Calculated properties

At the r2SCAN+rVV10 level, Ag1 Ta4 Te8 (space group R-3m) shows a mean Ag Bader volume of 21.1 Å³, a mean Ta Bader volume of 15.8 Å³ and a mean Te Bader volume of 34.5 Å³.
According to r2SCAN+U, Fe3 O10 P2 (space group P21/c) has a Curie–Weiss temperature of -286 K.
At the r2SCAN+rVV10 level, La1 Se1 Sr1 Te1 (space group R3m) shows a volume of 32 Å³ per atom.
According to DFT (r2SCAN), NaHSO4·H2O (space group Cc) has an electron effective mass for density of states calculations of 0.55 m₀, an effective conduction band density of states (300 K) of 1e+19 per cm³, a gap to the next-higher conduction band of 2.48 eV, a hole effective mass m_p* of 13 m₀, a density-of-states mass m_d* for holes of 13 m₀ and an effective valence band density of states (300 K) of 1.2e+21 per cm³.